Within DFT-LDA, Cu2CdSnSe3Te (space group Cm) (-1.5% biaxial strain in the (010) plane) is found to have a mean atomic volume of 24.4 Å^3/atom.
Within HSE06 hybrid DFT, V2S3 (space group R-3c) (at 6 GPa) is found to have a mean atomic volume of 14.4 Å^3/atom.